Calculated properties

isolated system of one neutral carbon atom and one neutral chlorine atom, lowest electronic state found, spin-unrestricted by scalar-relativistic r²SCAN => number of spin-up minus spin-down electrons with the atoms 0.35 Å apart 1, number of spin-up minus spin-down electrons with the atoms 0.4 Å apart 1, number of spin-up minus spin-down electrons with the atoms 0.45 Å apart 1, number of spin-up minus spin-down electrons with the atoms 0.5 Å apart 1, number of spin-up minus spin-down electrons with the atoms 0.6 Å apart 3, number of spin-up minus spin-down electrons with the atoms 0.7 Å apart 3
pair of neutral Al atoms in vacuum, lowest electronic state found, spin-unrestricted by scalar-relativistic r²SCAN (remark: spin-contaminated, so the true ground state's may differ) => number of spin-up minus spin-down electrons with the atoms 0.35 Å apart 0.00, number of spin-up minus spin-down electrons with the atoms 0.4 Å apart 0.00, number of spin-up minus spin-down electrons with the atoms 0.45 Å apart 0.00
isolated system of one neutral silicon atom and one neutral lanthanum atom, lowest electronic state found, spin-unrestricted by scalar-relativistic Hartree-Fock (remark: unlike r2SCAN's) => number of spin-up minus spin-down electrons with the atoms 0.25 Å apart 5, number of spin-up minus spin-down electrons with the atoms 0.3 Å apart 5, number of spin-up minus spin-down electrons with the atoms 0.35 Å apart 3, number of spin-up minus spin-down electrons with the atoms 0.4 Å apart 3, number of spin-up minus spin-down electrons with the atoms 0.6 Å apart 3, number of spin-up minus spin-down electrons with the atoms 1 Å apart 5
isolated system of one neutral gallium atom and one neutral indium atom, lowest electronic state found, spin-unrestricted by scalar-relativistic r²SCAN => number of spin-up minus spin-down electrons with the atoms 0.8 Å apart 0.00, number of spin-up minus spin-down electrons with the atoms 0.9 Å apart 0.00, number of spin-up minus spin-down electrons with the atoms 1 Å apart 2, number of spin-up minus spin-down electrons with the atoms 1.1 Å apart 2, number of spin-up minus spin-down electrons with the atoms 1.2 Å apart 2, number of spin-up minus spin-down electrons with the atoms 1.3 Å apart 2
isolated system of one neutral fluorine atom and one neutral cadmium atom, lowest electronic state found, spin-unrestricted by scalar-relativistic r²SCAN => number of spin-up minus spin-down electrons with the atoms 0.5 Å apart 1, number of spin-up minus spin-down electrons with the atoms 0.6 Å apart 1, number of spin-up minus spin-down electrons with the atoms 0.7 Å apart 1, number of spin-up minus spin-down electrons with the atoms 0.8 Å apart 1, number of spin-up minus spin-down electrons with the atoms 0.9 Å apart 1, number of spin-up minus spin-down electrons with the atoms 1 Å apart 1
isolated system of one neutral helium atom and one neutral xenon atom, lowest electronic state found, spin-unrestricted by scalar-relativistic LDA (remark: unlike r2SCAN's) => number of spin-up minus spin-down electrons with the atoms 0.125 Å apart 0.00
isolated system of one neutral chromium atom and one neutral gallium atom, lowest electronic state found, spin-unrestricted by scalar-relativistic r²SCAN => number of spin-up minus spin-down electrons with the atoms 0.6 Å apart 1, number of spin-up minus spin-down electrons with the atoms 0.7 Å apart 1, number of spin-up minus spin-down electrons with the atoms 0.8 Å apart 1, number of spin-up minus spin-down electrons with the atoms 0.9 Å apart 1, number of spin-up minus spin-down electrons with the atoms 1 Å apart 1, number of spin-up minus spin-down electrons with the atoms 1.1 Å apart 1
isolated system of one neutral magnesium atom and one neutral molybdenum atom, lowest electronic state found, spin-unrestricted by scalar-relativistic MP2 (remark: less sure, as one determinant describes the pair poorly; unlike r2SCAN's) => number of spin-up minus spin-down electrons with the atoms 1.8 Å apart 6
isolated system of one neutral potassium atom and one neutral chromium atom, lowest electronic state found, spin-unrestricted by scalar-relativistic CCSD(T) (remark: unlike r2SCAN's) => number of spin-up minus spin-down electrons with the atoms 1.4 Å apart 5
isolated system of one neutral oxygen atom and one neutral hafnium atom, lowest electronic state found, spin-unrestricted by scalar-relativistic r²SCAN => number of spin-up minus spin-down electrons with the atoms 0.2 Å apart 0.00, number of spin-up minus spin-down electrons with the atoms 0.25 Å apart 0.00, number of spin-up minus spin-down electrons with the atoms 0.3 Å apart 0.00, number of spin-up minus spin-down electrons with the atoms 0.35 Å apart 0.00, number of spin-up minus spin-down electrons with the atoms 0.4 Å apart 2, number of spin-up minus spin-down electrons with the atoms 0.45 Å apart 2
isolated system of one neutral copper atom and one neutral lanthanum atom, lowest electronic state found, spin-unrestricted by scalar-relativistic CCSD(T) (remark: unlike r2SCAN's) => number of spin-up minus spin-down electrons with the atoms 2.2 Å apart 0.00
isolated system of one neutral iridium atom and one neutral thallium atom, lowest electronic state found, spin-unrestricted by scalar-relativistic CCSD(T) (remark: less sure, as one determinant describes the pair poorly; unlike r2SCAN's) => number of spin-up minus spin-down electrons with the atoms 1.8 Å apart 0.00
an isolated pair of neutral Si and Pd atoms, lowest electronic state found, spin-unrestricted by scalar-relativistic ωB97M-V (remark: unlike r2SCAN's) => number of spin-up minus spin-down electrons with the atoms 0.5 Å apart 0.00, number of spin-up minus spin-down electrons with the atoms 0.7 Å apart 0.00
an isolated pair of neutral Ne and S atoms, lowest electronic state found, spin-unrestricted by scalar-relativistic r²SCAN (remark: spin-contaminated, so the true ground state's may differ) => number of spin-up minus spin-down electrons with the atoms 0.5 Å apart 0.00
isolated system of one neutral vanadium atom and one neutral lanthanum atom, lowest electronic state found, spin-unrestricted by scalar-relativistic r²SCAN (remark: spin-contaminated, so the true ground state's may differ) => number of spin-up minus spin-down electrons with the atoms 2.2 Å apart 2
isolated system of one neutral titanium atom and one neutral tantalum atom, lowest electronic state found, spin-unrestricted by scalar-relativistic CCSD(T) (remark: less sure, as one determinant describes the pair poorly; unlike r2SCAN's) => number of spin-up minus spin-down electrons with the atoms 1.8 Å apart 1, number of spin-up minus spin-down electrons with the atoms 2 Å apart 1
isolated system of one neutral iron atom and one neutral zirconium atom, lowest electronic state found, spin-unrestricted by scalar-relativistic MP2 (remark: less sure, as one determinant describes the pair poorly; unlike r2SCAN's) => number of spin-up minus spin-down electrons with the atoms 1.8 Å apart 2
an isolated pair of neutral Ti and Xe atoms, lowest electronic state found, spin-unrestricted by scalar-relativistic MP2 (remark: unlike r2SCAN's) => number of spin-up minus spin-down electrons with the atoms 1.5 Å apart 2, number of spin-up minus spin-down electrons with the atoms 1.8 Å apart 2, number of spin-up minus spin-down electrons with the atoms 2.2 Å apart 2, number of spin-up minus spin-down electrons with the atoms 2.6 Å apart 2, number of spin-up minus spin-down electrons with the atoms 2.8 Å apart 2, number of spin-up minus spin-down electrons with the atoms 3 Å apart 2
an isolated pair of neutral Au and Tl atoms, lowest electronic state found, spin-unrestricted by scalar-relativistic r²SCAN (remark: spin-contaminated, so the true ground state's may differ) => number of spin-up minus spin-down electrons with the atoms 0.5 Å apart 0.00
an isolated pair of neutral Hf and Os atoms, lowest electronic state found, spin-unrestricted by scalar-relativistic r²SCAN (remark: spin-contaminated, so the true ground state's may differ) => number of spin-up minus spin-down electrons with the atoms 0.9 Å apart 0.00, number of spin-up minus spin-down electrons with the atoms 1 Å apart 0.00, number of spin-up minus spin-down electrons with the atoms 1.1 Å apart 0.00, number of spin-up minus spin-down electrons with the atoms 1.2 Å apart 0.00, number of spin-up minus spin-down electrons with the atoms 1.3 Å apart 0.00, number of spin-up minus spin-down electrons with the atoms 1.4 Å apart 0.00
pair of neutral K atoms in vacuum, lowest electronic state found, spin-unrestricted by scalar-relativistic r²SCAN => number of spin-up minus spin-down electrons with the atoms 0.25 Å apart 2, number of spin-up minus spin-down electrons with the atoms 0.3 Å apart 2, number of spin-up minus spin-down electrons with the atoms 0.35 Å apart 0.00, number of spin-up minus spin-down electrons with the atoms 0.4 Å apart 0.00, number of spin-up minus spin-down electrons with the atoms 0.45 Å apart 0.00, number of spin-up minus spin-down electrons with the atoms 0.7 Å apart 0.00
isolated system of one neutral lithium atom and one neutral mercury atom, lowest electronic state found, spin-unrestricted by scalar-relativistic r²SCAN => number of spin-up minus spin-down electrons with the atoms 2.6 Å apart 1
isolated system of one neutral fluorine atom and one neutral sodium atom, lowest electronic state found, spin-unrestricted by scalar-relativistic r²SCAN => number of spin-up minus spin-down electrons with the atoms 0.1 Å apart 2, number of spin-up minus spin-down electrons with the atoms 0.15 Å apart 0.00, number of spin-up minus spin-down electrons with the atoms 0.2 Å apart 0.00, number of spin-up minus spin-down electrons with the atoms 0.3 Å apart 4, number of spin-up minus spin-down electrons with the atoms 0.4 Å apart 0.00, number of spin-up minus spin-down electrons with the atoms 0.45 Å apart 0.00
an isolated pair of neutral Zn and Te atoms, lowest electronic state found, spin-unrestricted by scalar-relativistic LDA (remark: unlike r2SCAN's) => number of spin-up minus spin-down electrons with the atoms 0.4 Å apart 2, number of spin-up minus spin-down electrons with the atoms 0.45 Å apart 2, number of spin-up minus spin-down electrons with the atoms 0.6 Å apart 0.00